Crystal	Space group	System	Theory	Remark	Highest zone-center phonon [cm-1]
FeZnSn2O6	R3	-	PET-OMat-S (machine-learned potential)	without LO-TO splitting	578
Zn₃N₂	No. 167	-	PET-MAD-S 1.6 (machine-learned potential)	without LO-TO splitting	543
BaSrScSbO₆	No. 146	-	MACE-MPA-0 (machine-learned potential)	without LO-TO splitting	727
hexagonal close-packed Ni	-	(10-10) plane strained biaxially by -1%	r²SCAN	without LO-TO splitting	302